Simulation summary

1. In<sub>2</sub>Ga<sub>2</sub>ZnCuO<sub>8</sub> in Pm: SCAN (remark: doubtful: it includes the strain energy of another functional's geometry) ΔH<sub>mix</sub> relative to InGaZnO<sub>4</sub> (R3m) and InGaCuO<sub>4</sub> (R3m) 4.598 meV atom⁻¹